First-principles data

We ran DFT-r2SCAN on Mg2PdIn2 [I41/amd] and found that its plasma frequency ωp is 6.88 eV, its Fermi velocity vF (rms) is 10.2 ×10⁵ m/s, its ρ0λ product is 11.0 ×10⁻¹⁶ Ω m², its ωp,min is 6.65 eV, its largest principal plasma frequency is 6.99 eV and its resistivity × MFP along the best axis is 10.9 ×10⁻¹⁶ Ω m².